Computed values

CuScBiCrO6 (Cm) by DFT-HSE06 -> magnetic moment per atom 0.30 μ_B/atom